{"formula": "(101)-oriented alpha-cristobalite SiO₂ with 4.9 Q3 Si-OH surface sites per nm²", "case": "band of the Si-O stretch of OH bonded to Si (the lower in wavenumber of 2 such; one mode per cell) at the reacting site after the step O-SiMe3* + ZnEt2 → O-ZnEt* + SiMe3Et (earlier: SiMe3(NMe2) binds at O-H and loses NMe2 as HNMe2), 1.6 nm² cell", "xc": "DFT-PBEsol", "remark": "such values missed their lab check in r2SCAN+rVV10; the product may have lower forms", "harmonic wavenumber [cm⁻¹]": 879}